Calculated properties

* TeMoO6 in Pmm2, on the lattice of WMoO6: PBEsol mean distance to the nearest neighbour 1.853 Å, mean distance from the Te site to its 5 nearest neighbours 1.905 Å
* tetragonal LaVO4 in I41/amd, +2% biaxial strain in the (100) plane, other dimensions held: PBE mean distance to the nearest neighbour 1.864 Å, shortest distance from V to its first shell of neighbours 1.734 Å, longest distance from V to its first shell of neighbours 1.740 Å
* ZnCo<sub>6</sub>GeC<sub>2</sub> in P4/mmm, +1.6% biaxial strain in the (001) plane, other dimensions held: LDA mean distance to the nearest neighbour 1.985 Å, shortest distance from C to its first shell of neighbours 1.802 Å, longest distance from C to its first shell of neighbours 1.858 Å
* iron thiogallate, ultrathin sheet, +1.5% biaxial strain in its plane: PBEsol mean distance to the nearest neighbour 2.297 Å, height between the outermost atoms 9.021 Å, shortest distance from S to its first shell of neighbours 2.231 Å, longest distance from S to its first shell of neighbours 2.450 Å
* Nb<sub>2</sub>Ti<sub>2</sub>ZrN<sub>5</sub> in R3m, +1.5% shear strain between [0001] and [1-100]: PBE mean distance to the nearest neighbour 2.166 Å, shortest distance from Ti to its first shell of neighbours 2.126 Å, longest distance from Ti to its first shell of neighbours 2.171 Å
* Ca5OSe4 in I4/mmm, on the lattice of Ca5OS4: PBEsol mean distance to the nearest neighbour 2.607 Å, mean distance from the Se site to its 6 nearest neighbours 2.796 Å
* NbWSe4 in P-6m2, -4.5% uniaxial strain along [1-100], other dimensions held: r²SCAN+rVV10 mean distance to the nearest neighbour 2.530 Å, shortest distance from Se to its first shell of neighbours 2.510 Å, longest distance from Se to its first shell of neighbours 2.576 Å
* SnSiO<sub>4</sub> in C222<sub>1</sub>, +2.4% uniaxial strain along [100], other dimensions held: PBE mean distance to the nearest neighbour 1.693 Å, shortest distance from Si to its first shell of neighbours 1.640 Å, longest distance from Si to its first shell of neighbours 1.643 Å